{"compound": "fully dehydroxylated α-quartz SiO2(0001) surface terminated by siloxane bridges", "system": "reaction SiH(NMe2)3 → SiH(NMe2)2* + NMe2* (dissociative adsorption), 1.44 nm² surface cell", "method": "HSE06-D3(BJ)//r²SCAN+rVV10", "remark": "r2SCAN+rVV10 missed its lab check on barriers; may be largely strain", "E_act (adsorbed reactants → TS) [eV]": 3.65, "barrier height measured from the separated reactants [eV]": 3.02, "overall kinetic barrier (largest E_later − E_earlier over all pairs of states) [eV]": 3.65}